{"compound": "trigonal ordered Ba0.5Sr0.5PtAs", "space_group": "P-3m1", "method": "r2SCAN+rVV10", "colour CIELAB (L*)": 73, "colour CIELAB (a*)": 10, "colour CIELAB (b*)": 11, "colour CIELAB (C*)": 15}
{"compound": "Na3Tm2SbTe6", "space_group": "C2/m", "method": "r2SCAN+rVV10", "mean electron mass [m_e]": 0.96}
{"compound": "monoclinic Au6MgZr2", "space_group": "C2/m", "method": "r2SCAN", "resistivity times mean free path along worst axis [×10⁻¹⁶ Ω m²]": 26.1}
{"compound": "tetragonal La4N10W3", "space_group": "I4/mmm", "method": "r2SCAN", "interband ε2 (3 eV)": 13, "interband ε2 (5 eV)": 6.6}